DFT results

Au₃SbS₃ in R3c, No. 161 by hybrid DFT (HSE06) → optical dielectric constant 8.85, optical index n 2.97, refractive index anisotropy (Δn) 0.019, reflectivity below the band gap 0.247, electronic part of the polarisability (αel) 27.7 Å³ per formula unit
CaB₆ (calcium boride) in Pm3̄m, No. 221 by DFT (r2SCAN) → mean on-site interatomic force constant (IFC) for Ca 40 N/m, mean on-site interatomic force constant (IFC) for B 374 N/m
Sr₃SnSe₄ in Pmm2, No. 25 by r2SCAN+rVV10 and r2SCAN → most intense Raman peak 64 cm^-1, percentage of the total Raman spectral area in the strongest line 51, absolute Raman scattering efficiency of the strongest line 49000 ×10⁻⁹ per cm per sr, combined scattering efficiency of all Raman-active modes 96000 ×10⁻⁹ per cm per sr, average electronic contribution to the dielectric constant 7.51
CaBi2O(BO3)2 in Pnma by hybrid DFT (HSE06) → optical dielectric constant 4.10, optical index n 2.03, refractive index anisotropy (Δn) 0.144, reflectivity below the band gap 0.115, electronic part of the polarisability (αel) 18.2 Å³ per formula unit
NASICON-type Na₄Fe₂(PO₄)₃ by r2SCAN+U (remark: has imaginary modes) → largest imaginary phonon frequency -185 cm^-1
ilmenite-type TlSbO₃, calculated at 300 K by r2SCAN+rVV10 → median group speed of heat-carrying modes in the direction of best heat conduction 1.8 km s⁻¹, median phonon lifetime (heat-carrying modes, κ_max direction) 3.5 ps
PtAu₂F₆ in P2₁/c, No. 14, electrons as charge carriers by HSE06+SOC → S (900 K, doping 1e+18 cm⁻³) -764 μV/K, S (900 K, doping 1e+19 cm⁻³) -573 μV/K, S (900 K, doping 1e+20 cm⁻³) -375 μV/K, S (900 K, doping 1e+21 cm⁻³) -181 μV/K
Sr₃ScRhO₆ in R3̄c, No. 167, calculated at 600 K by DFT (r2SCAN) → a-axis phonon thermal conductivity κph 2.7 W/mK, lattice thermal conductivity along the b axis 2.7 W/mK, c-axis lattice thermal conductivity 5.1 W/mK
CaC₆ in R3̄m, No. 166 by DFT (r2SCAN) → calculated E_gap 0.00 eV [experiment: band gap = 0 eV (a metal, no gap)]
SrGe₃S₄ in Pm, No. 6, free holes by HSE06+SOC → S (600 K, doping 1e+18 cm⁻³) 608 μV/K, S (600 K, doping 1e+19 cm⁻³) 410 μV/K, S (600 K, doping 1e+20 cm⁻³) 216 μV/K, S (600 K, doping 1e+21 cm⁻³) 60 μV/K
In5P3S3 in Pmm2, at 300 K by r2SCAN+rVV10 → lattice thermal conductivity along the a axis within a single 100 nm grain 5.5 W/mK, phonon thermal conductivity in the b direction inside one 100 nm grain 2.0 W/mK, c-axis lattice thermal conductivity of a single 100 nm grain 2.7 W/mK
C54 TiGe2 in Fddd by DFT (r2SCAN) → one-dimensional rms displacement of Ti atoms at 298 K 0.065 Å, one-dimensional rms displacement of Ge atoms at 298 K 0.076 Å
delta′-NbN in P63/mmc, electrons by r2SCAN+SOC (remark: The undoped crystal's own electrons and holes change the coefficient by 10 μV/K or more up to 10²¹ per cm³ at 300 K, up to 10²¹ at 600 K and up to 10²¹ at 900 K, and the second set's often at heavier doping and lower temperature too. Those values, of which some even have their sign reversed, hang on the overlap, and on giving electrons and holes the same relaxation time. r2SCAN can close a real gap. HSE06 gives these bands no gap) → S (600 K, doping 1e+18 cm⁻³) 12 μV/K, S (600 K, doping 1e+19 cm⁻³) 12 μV/K, S (600 K, doping 1e+20 cm⁻³) 12 μV/K, S (600 K, doping 1e+21 cm⁻³) 10 μV/K
BaGeB2Se6 in P1 by DFT (r2SCAN) → minimum boron–selenium bond distance d_min 2.05 Å, minimum germanium–selenium bond distance d_min 2.35 Å, minimum barium–selenium bond distance d_min 3.44 Å
Sm₃BeCrS₇ in P6₃, No. 173, calculated at 600 K by DFT (r2SCAN) → 50% quantile of the κL-weighted phonon frequency distribution for a 100 nm grain size 46 cm^-1, 90% quantile of the κL-weighted phonon frequency distribution for a 100 nm grain size 174 cm^-1
skippenite (Bi₂TeSe₂), calculated at 600 K by r2SCAN+rVV10 → a-axis phonon thermal conductivity κph 1.1 W/mK, lattice thermal conductivity along the b axis 1.1 W/mK